First-principles data

pristine TiN(100), ordered monolayer of the alkyne C10H18 (R-C≡CH → RCC* + ½ H2, R = octyl), 3.2 molecules/nm², 2 per cell
functional: rev-vdW-DF2
remark: this kind of calculation missed its lab check; such changes were mostly too negative
change in work function on coating: 0.77 eV

adsorbate-free Au(111) surface, ordered monolayer of the phosphonic acid C12H27O3P (R-PO(OH)2 → RPO3H* + ½ H2, R = dodecyl), 3.43 molecules/nm², 1 per cell
functional: BEEF-vdW on rev-vdW-DF2 geometries
remark: this kind of calculation missed its lab check; such changes were mostly too negative; without the herringbone reconstruction
change in work function on coating: -0.58 eV

clean (0001) facet of α-phase Al$_2$O$_3$, ordered monolayer of the alcohol C8H18O (R-OH → RO* + H*, R = octyl, H* on a surface anion), 3.41 molecules/nm², 2 per cell
functional: BEEF-vdW on rev-vdW-DF2 geometries
remark: this kind of calculation missed its lab check; such changes were mostly too negative; protons moved, so the layer isn't quite the equation's product; a surface atom has sunk, which raises the work function, and another form may be as low
change in work function on coating (the step in the vacuum level, with no band bending): -0.37 eV

adsorbate-free Co(0001) surface, ordered monolayer of the amine C8H19N (R-NH2 → RNH2*, R = octyl), 5.44 molecules/nm², 2 per cell
functional: BEEF-vdW on rev-vdW-DF2 geometries
remark: this kind of calculation missed its lab check; such changes were mostly too negative
change in work function on coating: -3.12 eV

Si(100)-(2×1), with one H on each dimer atom, ordered monolayer of the alkene C12H7F17 (Si-H* + R-CH=CH2 → Si-CH2CH2R*, R = 1H,1H,2H,2H-perfluorodecyl), 2.26 molecules per nm², 2 per cell
functional: r2SCAN+rVV10 on rev-vdW-DF2 geometries
remark: this kind of calculation missed its lab check; such changes were mostly too negative
change in work function on coating (the step in the vacuum level, with no band bending): -0.06 eV

bare W(110), ordered monolayer of the alkyne C20H38 (R-C≡CH → RCC* + ½ H2, R = octadecyl), 4.72 molecules per nm², 1 per cell
functional: BEEF-vdW on rev-vdW-DF2 geometries
remark: this kind of calculation missed its lab check; such changes were mostly too negative
change in work function on coating: -1.04 eV

clean monoclinic HfO$_2$(001), ordered monolayer of the amine C10H6F17N (R-NH2 → RNH2*, R = 1H,1H,2H,2H-perfluorodecyl), 2.53 molecules/nm², 2 per cell
functional: r2SCAN+rVV10 on rev-vdW-DF2 geometries
remark: this kind of calculation missed its lab check; such changes were mostly too negative; includes a rearrangement of the surface
change in work function on coating (the step in the vacuum level, with no band bending): -0.76 eV

hydroxylated α-quartz SiO$_2$(0001) (9.7 geminal silanols/nm²), ordered monolayer of the aminosilane C8H21NSi (O-H* + R-SiMe2(NMe2) → O-SiMe2R* + HNMe2, R = butyl), 2.44 molecules/nm², 2 per cell
functional: r2SCAN+rVV10 on rev-vdW-DF2 geometries
remark: this kind of calculation missed its lab check; such changes were mostly too negative
change in work function on coating (the step in the vacuum level, with no band bending): -0.97 eV

adsorbate-free Cu(100) surface, ordered monolayer of the amine C8H19N (R-NH2 → RNH2*, R = octyl), 5.26 molecules/nm², 2 per cell
functional: rev-vdW-DF2
remark: this kind of calculation missed its lab check; such changes were mostly too negative
change in work function on coating: -2.85 eV

adsorbate-free Mo(110) surface, ordered monolayer of the phosphonic acid C4H11O3P (R-PO(OH)2 → RPO3* + H2, R = butyl), 4.77 molecules/nm², 1 per cell
functional: optB88-vdW on rev-vdW-DF2 geometries
remark: this kind of calculation missed its lab check; such changes were mostly too negative; noisy by about 0.05 eV
change in work function on coating: -1.27 eV

clean (101) facet of anatase-phase TiO$_2$, ordered monolayer of the alcohol C18H38O (R-OH → RO* + H*, R = octadecyl, H* on a surface anion), 2.58 molecules/nm², 1 per cell
functional: r2SCAN+rVV10 on rev-vdW-DF2 geometries
remark: this kind of calculation missed its lab check; such changes were mostly too negative; protons moved, so the layer isn't quite the equation's product
change in work function on coating (the step in the vacuum level, with no band bending): -1.34 eV

bare monoclinic WO3(001), ordered monolayer of the sulfonic acid C6H6O3S (R-SO3H → RSO3* + H*, R = phenyl, H* on a surface anion), 3.69 molecules per nm², 2 per cell
functional: r2SCAN+rVV10 on rev-vdW-DF2 geometries
remark: this kind of calculation missed its lab check; such changes were mostly too negative; protons moved, so the layer isn't quite the equation's product
change in work function on coating (the step in the vacuum level, with no band bending): -2.61 eV

adsorbate-free Ru(0001) surface, ordered monolayer of the thiol C12H23F3S (R-SH → RS* + ½ H2, R = 12,12,12-trifluorododecyl), 3.97 molecules/nm², 1 per cell
functional: optB88-vdW on rev-vdW-DF2 geometries
remark: this kind of calculation missed its lab check; such changes were mostly too negative; noisy by about 0.05 eV
change in work function on coating: -0.83 eV

clean monoclinic ZrO$_2$($\bar{1}$11), ordered monolayer of the phosphonic acid C6H7O3P (R-PO(OH)2 → RPO3H* + H*, R = phenyl, H* on a surface anion), 2.25 molecules/nm², 1 per cell
functional: r2SCAN+rVV10 on rev-vdW-DF2 geometries
remark: this kind of calculation missed its lab check; such changes were mostly too negative; protons moved, so the layer isn't quite the equation's product
change in work function on coating (the step in the vacuum level, with no band bending): -1.17 eV

adsorbate-free Ta(110) surface, ordered monolayer of the thiol C2H6S (R-SH → RS* + ½ H2, R = ethyl), 4.35 molecules/nm², 1 per cell
functional: optB88-vdW on rev-vdW-DF2 geometries
remark: this kind of calculation missed its lab check; such changes were mostly too negative; noisy by about 0.05 eV
change in work function on coating: -2.33 eV